Calculations on Ga2GeSe2 (P3m1) with optB86b-vdW yield a total magnetic moment per atom of 0.00 μB per atom.
With r2SCAN+U+rVV10, we obtain for CsVBr3 (P63/mmc) a total magnetic moment per atom of 0.00 μB per atom.
Calculations on LaMgCd (P-6m2) with DFT (PBEsol) yield a total magnetic moment per atom of 0.00 μB per atom.
Calculations on Ba3ZrO5 (Pmm2) with r2SCAN meta-GGA yield a total magnetic moment per atom of 0.00 μB per atom.
Calculations on ScAs (P63/mmc) with r2SCAN meta-GGA yield a total magnetic moment per atom of 0.00 μB per atom.
With r2SCAN meta-GGA, we obtain for CaRuBeH$_{6}$ (No. 156) a total magnetic moment per atom of 0.00 μB per atom.
With r2SCAN+rVV10, we obtain for LiSr2MnH6 (P-3m1, No. 164) a total magnetic moment per atom of 0.00 μB per atom.
Calculations on CsRbPb$_{2}$F$_{6}$ (No. 38) with r2SCAN meta-GGA yield a total magnetic moment per atom of 0.00 μB per atom.